D03-ordered AlFe$_{3}$, Al-site Mn (Mn$_{Al}$), 1 in 8 by r²SCAN → density of states within about 0.4 eV of the Fermi level 0.677 states/eV per atom, spin polarisation near the Fermi level -47.91 %, net spin moment of the cell 63.5 μB, largest spin moment on one atom 3.006 μB
orthorhombic Al$_{3}$Zr$_{2}$Hf$_{2}$ [Cmmm] by r²SCAN → density of states within about 0.4 eV of the Fermi level 0.510 states/eV per atom
tetragonal Ni$_{3}$PdPtFe$_{3}$ [P4mm], Pd-site Ag (Ag$_{Pd}$), 1 in 4 by HSE → density of states within about 0.4 eV of the Fermi level 0.373 states/eV per atom, spin polarisation near the Fermi level -56.17 %, net spin moment of the cell 50.43 μB, largest spin moment on one atom 3.478 μB
Sr2CaAg2 [P4/mbm], neutral Ag interstitial, 30-atom cell by BEEF-vdW → density of states within about 0.4 eV of the Fermi level 0.669 states/eV per atom